Simulation summary

crystal; space group; system; lab value; method; result
Co₄Mn₃Si; I4/mmm; -; -; r2SCAN+rVV10; volume 11 A^3/atom
NiAs-type magnesium selenide; -; +1.5% biaxial strain in the (0001) plane; unstrained MgSe (rock salt, Fm-3m): density 4.2 g/cm³; r²SCAN; "unit cell dimension a 3.899 angstrom; lattice constant c 6.369 angstrom; density 4.091 g/cm^3; avg. NN distance rNN 2.757 angstrom; distance from magnesium to the closest atom in its first coordination shell 2.757 angstrom; maximum distance from Mg to its first-shell neighbors 2.757 angstrom"